First-principles data

r2SCAN on HSE06 geometries gives a F_i-Vac_Si pair in Si (charge 0, spin 1/2, about Cs symmetry, nucleus: Si with 4 Si at 2.36 Å, 5.85 Å from the atom with the most spin, mean of 2 alike) (remark: the isotropic part lacks core polarization) an isotropic ²⁹Si hyperfine coupling a of -18.5 MHz and an axial ²⁹Si hyperfine coupling b (A∥ = a + 2b) of -2.16 MHz.
PBEsol gives Ru (space group P6_3/mmc, no. 194) (pure shear stress on the (10-10) plane in the [0001] direction) a true shear stress (at 1.4% shear strain) of 2.88 GPa, a true shear stress (at 3.5% shear strain) of 7.13 GPa, a true shear stress (at 7% shear strain) of 13.6 GPa, a true shear stress (at 10.5% shear strain) of 18.1 GPa, a true shear stress (at 12.2% shear strain) of 19.3 GPa and a true shear stress (at 13.5% shear strain) of 19.8 GPa.
ωB97M-V//ωB97X-D3(BJ) gives gaseous Cu(PF3) (name: (trifluorophosphine)copper) a change in the cation's energy on relaxing from the neutral's geometry of -0.17 eV and a change in the anion's energy on relaxing from the neutral's geometry of -0.82 eV.
optB88-vdW//r2SCAN+rVV10 gives bis(ethylbenzene)molybdenum adsorbed on a full inhibitor layer of butanal (bound by butanal → C4H8O*; 0.9 per nm²) on amorphous Si3N4 with 4.3 NH2 and 4.3 NH per 100 Å² of surface (cell footprint 1.16 nm²) (remark: not checked against measurements; crowded by its periodic images; one patch of a glass that a learned potential made; the slab has a lower form) a molecular adsorption energy (negative if bound) of -1.38 eV.
DLPNO-CCSD(T)/CBS//B3LYP-D4 plus ωB97M-V/SMD solvation gives the aqueous oxidation of the Si-H bond of Si(NH2)3-H (a cluster model of hydrogen-rich nitride or polysilazane) by H2O2 (stepwise oxidative pathway, 1 M etchant, 3 added explicit waters) (remark: this method missed its lab check; the change with temperature is unreliable; probably overstates the barrier, as another protonated group would leave first) a log10 of the Eyring rate per bond in s⁻¹ (80 °C, 1 mol/L of etchant) of 2.0.
HSE06 predicts that the point defect P_Si in Si2N2O (space group Cmc2_1, no. 36) (charge -2, spin 1/2, about C1 symmetry, nucleus: N with 2 Si at 1.72 Å and 1 P at 1.76 Å, 1.76 Å from the atom with the most spin) (remark: this charge is never the stable one) has an isotropic ¹⁴N hyperfine coupling a of 1.28 MHz, an axial ¹⁴N hyperfine coupling b (A∥ = a + 2b) of 2.67 MHz, a quadrupole coupling eQVzz/h of ¹⁴N of -2.73 MHz, a field-gradient asymmetry η of 0.47, a net spin on the atom (in its Voronoi cell) of 0.060 electrons and a net s spin on the atom (in its PAW sphere) of 0.001 electrons.
LDA on PBEsol geometries predicts that Al lattice sites left vacant at random in YAl2 (space group Fd-3m, no. 227) (9% of Al sites, equivalent to 5.9 per 100 total lattice sites) has a density of states at the Fermi level of 0.68 states/(eV atom).
r2SCAN predicts that the point defect Co_i in t-ZrO2 has a distance from the Co atom to its nearest neighbour, O (charge +7) of 1.75 Å, a distance from the Co atom to its nearest neighbour, O (charge +6) of 1.78 Å, a distance from the Co atom to its nearest neighbour, O (charge +5) of 1.85 Å, a distance from the Co atom to its nearest neighbour, O (charge +3) of 1.89 Å, a distance from the Co atom to its nearest neighbour, O (charge 0) of 2.00 Å and a distance from the Co atom to its nearest neighbour, O (charge -1) of 1.96 Å.
B2GP-PLYP-D3(BJ)//ωB97X-D3(BJ) gives the gas-phase dissociation AlCl2(NMe3) → AlCl(NMe3) + Cl (remark: not checked against measurements) a bond dissociation energy at 0 K of 3.79 eV.
B2GP-PLYP-D3(BJ)//ωB97X-D3(BJ) gives the gas-phase dissociative ionization e⁻ + GaMe(nBu) → GaMe + nBu⁺ (rearranged) + 2 e⁻ (remark: not checked against measurements) a thermochemical threshold energy at 0 K of 8.29 eV.
r2SCAN predicts that an O atom (bonded to 2 Ga and 1 Zn; 2.91 Å from the defect) at an O vacancy holding one H (charge -1; as H on metal; the missing O was bonded to 2 In and 1 Zn; nearest metals In at 2.1 Å, In at 2.1 Å, Zn at 2.2 Å, Zn at 2.7 Å and Zn at 3.6 Å) in underdense amorphous InGaZnO4 of density 4.75 g/cm³ (remark: not checked against measurements; a learned potential made the glass; metals trap two of the electrons, and in HSE06 such forms are almost never as stable as charge +1; without the cell's charged background, about 0.2 eV higher per unit of positive charge; with the core hole its sign may differ) has an initial-state O 1s binding-energy shift (relative to its element's mean in the defect-free film) of 0.21 eV and an initial-state O 1s binding-energy shift (relative to the same atom without the defect) of -0.32 eV.
TASK on r2SCAN geometries predicts that InGaZnO4 (space group R3m) doped with 1.4×10²¹ cm⁻³ Hf on 11.1% of the Ga sites (crystal with separate Ga and Zn layers, neutral dopants in a periodic supercell, undoped r2SCAN lattice parameters, without SOC) (remark: the same calculation in HSE06 missed its lab check) has an optical effective mass along c (undoped host with as many electrons in rigid bands) of 0.557 m_e and an optical effective mass perpendicular to c (undoped host with as many electrons in rigid bands) of 0.444 m_e.
r2SCAN predicts that an O atom (bonded to 2 In and 1 Ga; 3.30 Å from the defect) at an O vacancy (charge +2; the missing O was bonded to 3 In and 1 Zn; nearest metals Zn at 2.1 Å, In at 2.2 Å, In at 2.8 Å, In at 2.9 Å and Ga at 3.1 Å) in amorphous multicomponent oxide with In, Ga and Zn cations in a mole ratio of 2:1:1 (remark: not checked against measurements; a learned potential made the glass; includes a lasting rearrangement of the glass; without the cell's charged background, about 0.2 eV higher per unit of positive charge; with the core hole its sign may differ) has an initial-state O 1s binding-energy shift (relative to its element's mean in the defect-free film) of 0.33 eV and an initial-state O 1s binding-energy shift (relative to the same atom without the defect) of 0.03 eV.
r2SCAN+rVV10 predicts that dicarbonyl(methylcyclopentadienyl)(nitrosyl)molybdenum adsorbed on a full inhibitor layer of bis(dimethylamino)dimethylsilane (bound by SiMe2(NMe2)2 + H* → SiC4H12N* + C2H7N; 1.8 per nm²) on amorphous Al2O3 with 7.2 OH/nm² (cell footprint 1.11 nm²) (remark: one patch of a glass that a learned potential made; the slab has a lower form) has a shortest distance from the molecule's O to the surface's H of 2.09 Å, a height of the precursor's Mo above the undisturbed layer's top heavy atom of 1.5 Å and a net Bader charge of the adsorbed molecule of -0.02 e.
PBEsol on HSE06 geometries gives Cu on Hf's site in HfZrO4 (space group Pc) (polar orthorhombic phase, Hf and Zr in alternate (001) planes, charge 0, spin 3/2, about C1 symmetry, nucleus: Zr with 7 O at 2.03 to 2.29 Å, 3.62 Å from the atom with the most spin) (remark: a lower, rearranged state exists) a net spin on the atom (in its Voronoi cell) of 0.007 electrons.
r2SCAN-D4//ωB97X-D3(BJ) gives the gas-phase dissociative ionization e⁻ + HfCl3(NHtBu) → HfCl3⁺ + NHtBu + 2 e⁻ (remark: not checked against measurements) a thermochemical threshold energy at 0 K of 12.14 eV.